DFT results

1. ZnBe2Se3 (space group Imm2): r2SCAN+rVV10 net magnetic moment μ 0.00 μ_B/atom